Calculated properties

crystal; case; theory; remark; result
initially bare ZrN(100) after substitution of 4.8 N per nm², each by 2 O; cell area 0.84 nm²; r2SCAN+rVV10; "a rebuilt layer, which a real surface needn't reach; from a provisional projection"; "mean ICOHP per O–Zr bond, added O with 2 Zr neighbours -6.36 eV; ICOBI-derived mean bond order of O–Zr bonds formed by added O having 2 Zr in the first coordination shell 0.92"
gas-phase ligand-exchange reaction RuOF4 + AlI3 → RuOF3I + AlFI2; -; CCSD(T)//ωB97X-D3(BJ); not checked against measurements; enthalpy change from reactants to products at 298 K -124.2 kJ mol⁻¹
theta-Al2O3; Si-Mg pair (SiAl–MgAl), charge +1, spin 1/2, on the Al site with 4 O at a mean 1.77 Å and the Al site with 6 O at a mean 1.93 Å, about C1 symmetry, nucleus: O with 2 Al at 1.83 to 1.96 Å and 1 Mg at 2.12 Å, with the most spin; PBEsol on HSE06 geometries; HSE06, which gave the structure, may spread the hole too far; "¹⁷O isotropic hyperfine coupling constant -19.1 MHz; ¹⁷O anisotropic HFCC A_aniso (A∥ = A_iso + 2A_aniso) -64.5 MHz; nuclear quadrupole coupling constant of ¹⁷O -6.04 MHz; N↑ − N↓ in the atom's Voronoi cell 0.437 electrons"
Zr-substituted InP (F-43m, 3.12% Zr occupancy on the In site, 6.1×10²⁰ cm⁻³); neutral dopant array, unrelaxed cell (undoped r2SCAN+rVV10 lattice), site symmetry -42m, SOC off; TASK on r2SCAN geometries; "not checked against measurements; another form is close in energy, and other methods may prefer it"; "mean energy of the second-lowest majority-spin zirconium d level in the conduction band above the valence band maximum 2.79 eV; E − EV at the bottom of the second-lowest majority-spin Zr d conduction-band level 2.48 eV; upper edge of the second-lowest majority-spin Zr d resonance in the conduction band relative to the VBM 3.08 eV; filling fraction of the second-lowest Zr d level in the conduction band for the majority spin 0.0 %; share on Zr of the second-lowest majority-spin Zr d level in the conduction band 32 %"
In-Ga-Zn oxide (amorphous, 1:4:1 metal atomic ratio); "Ga atom (bonded to 4 O; 3.42 Å from the defect) at interstitial H (charge -1; as H on metal; nearest metals Ga at 1.6 Å, Ga at 2.1 Å, In at 3.1 Å, Ga at 3.3 Å and Ga at 3.4 Å)"; LAK on r2SCAN geometries; "such values missed their lab check; a learned potential made the glass; usually not the lowest form at this charge; includes a lasting rearrangement of the glass; the sign means little, as η is near 1"; ⁷¹Ga C_Q -19.2 MHz
reaction Al(C2H5)2(acac)* → Al(C2H5)2* + acac* on Al/Cu-terminated θ-CuAl2(101); acac: acetylacetonate; rev-vdW-DF2; this method puts whole depositions too far uphill; energy change of the surface reaction, each species adsorbed on its own 0.35 eV
atomic N on the (0001) facet of Ru precovered with 1.9 MeCp ligands per square nanometre; A = 1.59 nm²; r2SCAN+rVV10//rev-vdW-DF2; "the same calculation in rev-vdW-DF2 missed its lab check on clean surfaces; the clean surface's cell may differ in width"; weakening of adsorption relative to the clean surface (positive if weaker) 0.00 eV
I-substituted ZnTe (F-43m, 3.12% I occupancy on the Te site, 5.6×10²⁰ cm⁻³); non-SOC calculation, ordered array of charge-neutral dopants, undoped r2SCAN+rVV10 cell parameters; LAK on r2SCAN geometries; "not checked against measurements; the sampled k-points may miss some valleys"; EF − EC 0.496 eV
gas-phase protolysis Ru(EtCp)(dmpd) + HCOOH → Ru(HCOO)(dmpd) + EtCpH; EtCpH: 1-ethylcyclopentadiene, dmpd: 2,4-dimethylpentadienyl; transition-state theory with Eckart tunneling on r2SCAN-D4//ωB97X-D3(BJ); the same calculation in ωB97M-V missed its lab check on rates; "log10(k∞/cm³ molecule⁻¹ s⁻¹) at 100 °C -33.9; log10(k∞/cm³ molecule⁻¹ s⁻¹) at 200 °C -29.9; log10(k∞/cm³ molecule⁻¹ s⁻¹) at 300 °C -27.2; log10(k∞/cm³ molecule⁻¹ s⁻¹) at 400 °C -25.3"
(10-10)-oriented GaN with one Ga–NH2 bond per surface Ga and one N–H bond per surface N; etch step *Ga + *NH + HF(g) + H2O(g) → *Ga-F + *NH-H + H2O(g) (HF splitting its H-F bond over Ga and NH, with H2O as the proton's relay), in-plane cell area of 0.99 nm²; r2SCAN+rVV10; -; "slab HOMO energy vs. vacuum after reaction, with any gas-phase product removed -5.41 eV; lowest unoccupied energy level of the slab relative to vacuum after the reaction step and removal of any gaseous product -2.88 eV; change in outward dipole moment per cell after the reaction step and removal of any gaseous product, relative to the surface before the step -0.18 e Å"
aqueous [Cr(C2H5O7P2)(H2O)4]; "octahedral, quartet, ligand bound by 2 phosphoryl O, protonated at alcohol O and phosphoryl O; ligand, in any protonation state: 1-hydroxyethane-1,1-diphosphonate"; B3LYP-D4/C-PCM with no outer waters; -; "length of the O–H bond to the most positive H atom 0.973 Å; vibrational zero-point energy 521.9 kJ mol⁻¹; CN of Cr 6"
α-cristobalite SiO2(101) with 4.9 Si-H per nm²; one impact of a neutral 25 eV Ar atom, incident along the normal, on a line that passes 0.66 Å from H 0.8 Å above the top and 1.16 Å from Si 0.5 Å below the top, slab at 0 K, depths below the host's highest atom, negative above it; r2SCAN molecular dynamics; one trajectory, not a mean; "distance from the projectile to the nearest atom at 1.2 fs 2.96 Å; distance from the projectile to the nearest atom at 7.1 fs 2.34 Å; distance from the projectile to the nearest atom at 13 fs 1.81 Å; distance from the projectile to the nearest atom at 19 fs 1.47 Å; distance from the projectile to the nearest atom at 26.1 fs 2.09 Å; distance from the projectile to the nearest atom at 33.5 fs 2.05 Å"
the gas-phase abstraction Al(C2H5)3 + O → Al(CH3CH)(C2H5)2 + OH; -; ωB97X-D3(BJ); -; "molar reaction entropy ΔrS at T = 298 K and p = 1 bar 32.6 J/(mol K); zero-point energy difference (products minus reactants) -10.7 kJ mol⁻¹"
zircon-type ZrSiO4; P-P pair (PSi–PSi), charge 0, atom: P with 4 O at 1.53 to 1.55 Å, part of the defect; DFT-r2SCAN; -; ground-state partial charge on phosphorus from Bader analysis 3.75 e
a-HfO2/a-In3GaZn2O8 stack; "N on O's site with added H (charge 0; 0.9 Å into the amorphous In3GaZn2O8 from the interface; nearest its centre are H at 0.5 Å, N at 0.5 Å and Ga at 2.0 Å) in a stack"; PBEsol on HSE06 geometries; "atoms' shifts narrowly missed their lab check; one small model of the interface"; "initial-state shift in the 2p binding energy of one gallium atom caused by the defect centered 2.0 Å away 0.05 eV; initial-state shift in the 2p binding energy of one zinc atom caused by the defect centered 2.1 Å away 0.05 eV; initial-state shift in the 4f binding energy of one hafnium atom caused by the defect centered 2.4 Å away 0.01 eV; initial-state shift in the 1s binding energy of one oxygen atom caused by the defect centered 2.5 Å away -0.01 eV; initial-state shift in the 1s binding energy of one oxygen atom caused by the defect centered 2.6 Å away -0.06 eV; initial-state shift in the 1s binding energy of one oxygen atom caused by the defect centered 2.9 Å away 0.06 eV"
O_i near the SiO2/Al0.25Ga0.75N interface, both polar faces of Al0.25Ga0.75N; 2.4 Å into the Al0.25Ga0.75N from interface 2, the N face, (000-1), of Al0.25Ga0.75N against SiO2, bonded to 2 Al + 2 Ga at charge +2, bonded to 2 Al + 1 Ga at charge -2; DFT-HSE06; "one site in one model; includes a wider rearrangement of the stack; the defect moves or rebonds away from this site; this method missed its lab check"; "energy of the +2/0 transition level relative to the valence-band edge of Al0.25Ga0.75N 1.55 eV; conduction band minimum of Al0.25Ga0.75N minus the (+2/0) charge transition level 2.17 eV; (+2/0) charge transition level above the a-SiO2 VBM 2.45 eV; Ec − E(+2/0), amorphous SiO2 5.02 eV"